Computed values

When the electron-impact fragmentation of GeH(SiH₃) gas into the cation Ge(SiH₃)⁺ and the atomic anion H⁻ is calculated with r²SCAN-D4//ωB97X-D3(BJ) (remark: not checked against measurements), the thermodynamic threshold energy at 0 K is 9.84 eV. When HfF₄⁻ formation from gaseous HfF₄(NH₃) by electron-induced dipolar dissociation with loss of NH₃⁺ is calculated with B2GP-PLYP-D3(BJ)//ωB97X-D3(BJ) (remark: not checked against measurements), the thermodynamic threshold energy at 0 K is 10.70 eV. We ran B2GP-PLYP-D3(BJ)//ωB97X-D3(BJ) on the gas-phase dissociative ionization e⁻ + NbO(OMe)2 → Nb(OMe)2⁺ + O + 2 e⁻ (remark: not checked against measurements) and found that its thermodynamic threshold energy at 0 K is 14.02 eV. We ran r²SCAN-D4//ωB97X-D3(BJ) on the gas-phase dissociative electron attachment e⁻ + NiCl2(NH3) → NiCl(NH3)⁻ + Cl (remark: not checked against measurements; a ground state's spin is unsure) and found that its thermodynamic threshold energy at 0 K is 3.03 eV. When the gas-phase dissociative ionization e⁻ + TeMe(SH) → Te(SH) + CH3⁺ + 2 e⁻ is calculated with r²SCAN-D4//ωB97X-D3(BJ) (remark: not checked against measurements), the thermodynamic threshold energy at 0 K is 12.10 eV. When the gas-phase dissociative ionization e⁻ + IrH(CO) → IrH⁺ + CO + 2 e⁻ is calculated with CCSD(T)//ωB97X-D3(BJ) (remark: not checked against measurements; a large triples correction; includes a large, rough spin-orbit shift), the thermodynamic threshold energy at 0 K is 11.19 eV. We ran PBE0-D3(BJ)//ωB97X-D3(BJ) on dissociative electron attachment to gas-phase ZrOI yielding I⁻ and ZrO (remark: not checked against measurements; a ground state's spin is unsure) and found that its thermodynamic threshold energy at 0 K is 0.54 eV. When the gas-phase dissociative ionization e⁻ + ScMe → Sc⁺ + CH3 + 2 e⁻ is calculated with PBE0-D3(BJ)//ωB97X-D3(BJ) (remark: not checked against measurements), the thermodynamic threshold energy at 0 K is 8.68 eV.